Calculated properties

1. Hf4C3O (space group R-3m, #166): vdW-DF-C09 density of states within about 0.2 eV of the Fermi level 0.281 states/eV per atom
2. Sc2ZrNiCu2Al3 (space group Amm2), +2.25% biaxial strain in the (100) plane: r2SCAN density of states within about 0.2 eV of the Fermi level 0.463 states/eV per atom, mean in-plane stress, positive in tension 1.874 GPa
3. CrCo3S4 (space group P-43m, #215): PET-OMat-S (machine-learned potential) shear modulus (Hill average) 22.29 GPa, Young's modulus (Hill average) 58.80 GPa, elastic constant C11 115.2 GPa, elastic constant C12 23.45 GPa, elastic constant C44 13.12 GPa, Poisson's ratio (Hill average) 0.319
4. Cd3Al2P4 (space group C2/c, #15): rMS-RPBEl formation energy -0.20 eV per atom